Computed values

Within HSE, H_i near the SiO2/Si(001) interface in model 3 (within amorphous SiO2, 1.3 Å off interface 1, attached to 1 Si in charge state q = +1, to 1 Si in charge state q = -1) (remark: one site in one model; one charge is only metastable; its rebonding leaves an atom further out short of a bond; the H stays a proton, with its electrons on the stack's own atoms; this method missed its lab check) is found to have a defect level (0/-1) above E_V of a-SiO2 of 4.64 eV and an energy from the 0/-1 transition level up to the amorphous SiO2 CBM of 2.83 eV.
Within HSE, nitrogen interstitial close to the SiO2/Si3N4 interface (within amorphous SiO2, 1.7 Å off interface 1, attached to 3 Si in charge state q = +1, to 2 Si in charge state q = -3) (remark: one site in one model; a metastable level; includes a wider rearrangement of the stack; the defect moves or rebonds away from this site; not converged with the cell's size; its depth differs with its charge; this method missed its lab check) is found to have a defect level (-2/-3) above E_V of a-SiO2 of 4.18 eV and an energy from the -2/-3 transition level up to the amorphous SiO2 CBM of 3.29 eV.
an N vacancy near the interface of SiO2 on the polar faces of Al0.25Ga0.75N (3.9 Å into the Al0.25Ga0.75N from interface 1, the metal face, (0001), of Al0.25Ga0.75N against SiO2, at a site bonded to 2 Al + 2 Ga) was studied in HSE (remark: one site in one model; includes a wider rearrangement of the stack; this method missed its lab check), where its defect level (0/-1) above E_V of a-SiO2 equals 4.34 eV and its energy from the 0/-1 transition level up to the amorphous SiO2 CBM equals 3.13 eV.